Computed values

Calculations on rock-salt scandium nitride (space group #225) with optB88-vdW//rev-vdW-DF2 (remark: not checked against measurements) yield a ΔfH at T = 298 K, harmonic, referenced to Sc(s) + N2(g) at p(N2) = 1 bar of -2.169 eV/atom.

With RPBE//rev-vdW-DF2, we obtain for RuP3 (space group #2) (remark: not checked against measurements) a harmonic formation enthalpy at 298 K relative to solid Ru and black P of -0.525 eV/atom.

Calculations on Nb2F5 (space group #229) with rev-vdW-DF2 (remark: not checked against measurements; has imaginary modes; open d shells are described poorly without a U) yield a ΔfH at T = 298 K, harmonic, referenced to Nb(s) + F2(g) at p(F2) = 1 bar of -2.831 eV/atom.

Calculations on WAl12 (space group #204) with RPBE//rev-vdW-DF2 yield a ΔHf(298 K), harmonic approximation of -0.072 eV/atom.